Simulation summary

## AbA/CaC/AbA-stacked 3-layer H-MoTe$_2$, sites lettered from the bottom, anions in capitals, in an applied vertical field D/ε0, positive upward, atoms held fixed
HSE06 on r²SCAN+rVV10 geometries results
remark: not checked against measurements
theoretical band-gap energy at -2 V/nm: 1.144 eV
theoretical band-gap energy at 0 V/nm: 1.423 eV
theoretical band-gap energy at 2 V/nm: 1.144 eV